Computed values

With r2SCAN meta-GGA, we obtain for PtSbP (P2$_1$/c) an average volume per atom of 20 Å³/atom.
With r2SCAN meta-GGA, we obtain for CaAs2O6 (P63/mcm) an average volume per atom of 12 Å³/atom.
Calculations on KAgPuS$_3$ (potassium silver plutonium sulfide) (Cmcm) with r2SCAN+rVV10 yield an average volume per atom of 24 Å³/atom.
With r2SCAN meta-GGA, we obtain for Ba$_2$In$_3$Ge (barium indium germanide) (Cm) an average volume per atom of 32 Å³/atom.
With r2SCAN meta-GGA, we obtain for Ag$_3$Au$_4$In intermetallic (I4/mmm) an average volume per atom of 18 Å³/atom.
Calculations on Eu2P3N7 (P-421m) with r2SCAN meta-GGA yield an average volume per atom of 12 Å³/atom.
Calculations on InAs$_2$Se$_6$ (C2/c) with r2SCAN+rVV10 yield an average volume per atom of 31 Å³/atom.
Calculations on Hf$_6$PtIn$_2$ intermetallic (P$\bar{6}$2m) with r2SCAN meta-GGA yield an average volume per atom of 21 Å³/atom.